Calculated properties

We ran PBEsol+D3(BJ) on LiLa2CuO2Se2 (#115) and found that its lowest optical-branch frequency at the BZ center (negative for an imaginary mode) is 86.25 cm⁻¹.